First-principles data

amorphous HfO2 with 6.7 F per nm², reaction [C4H9S]* + MoO2Cl2 → Cl* + [C4H9S]MoO2Cl at a full inhibitor layer of butanethiol (bound by BuSH + F* → C4H9S* + HF; 4.2 per nm²), less one molecule per cell,, 1.19 nm² cell
functional: HSE06-D3(BJ)//r2SCAN+rVV10
remark: not checked against measurements; from a constrained structure, not a true saddle; one patch of a glass that a learned potential made; the slab has a lower form; the true top may be higher
energy of the transition state with respect to the separated reactants: -0.47 eV
surface reaction barrier starting from the adsorbed state: 0.65 eV